Calculated properties

Sr2Ca4SeTe5 [C2/m], +1% uniaxial strain along [010]; HSE12s; computed direct band gap: 2.952 eV
Si2S3Se [P-1], P-1 order with 50% unlike pairs; DFT-LDA (remark: doubtful: it includes the strain energy of another functional's geometry); energy relative to the Cm ordering: -0.418 meV atom⁻¹